First-principles data

crystal, system, functional, "Ru 3d5/2 core-level binding energy (CLBE, Fermi-level reference, aligned to one measured peak) [eV]", XPS chemical shift of Ru 3d5/2 from the substrate component [eV]
"H-covered Ru(0001) (θ = 1 ML, fcc sites)", "surface Ru atom (bonded to 3 H and 9 Ru, and to S of the adsorbate; 0.1 Å above the adsorbate-free surface's top heavy atom; one of 3 alike) beside adsorbed atomic S, coverage 0.99 per nm²", RPBE ΔSCF on r2SCAN+rVV10 geometries, 279.94, -0.06